First-principles data

amorphous InGaZnO4 quenched at 270 K/ps, O atom (neighbours Ga at 1.83 Å (which has 4 O), Zn at 2.07 Å (4 O), Zn at 2.07 Å (3 O), In at 2.14 Å (6 O); 3.06 Å from the defect) at an O vacancy (charge +2; the missing O was bonded to 1 In, 1 Ga and 1 Zn; nearest metals Zn at 2.1 Å, In at 2.5 Å, Ga at 3.0 Å, Ga at 3.1 Å and Ga at 3.5 Å), spectral broadening 1 eV, measured ZnO peak used as the energy calibration standard by r2SCAN with a full core hole (remark: not checked against measurements; a learned potential made the glass) → X-ray absorption cross-section σ at O K-edge peak 1 of 3 1.10 Mb, cross section at the 2nd of 3 maxima in the O K-edge NEXAFS 1.06 Mb, O K-edge XAS peak height (absolute cross section, 3rd of 3 peaks) 0.60 Mb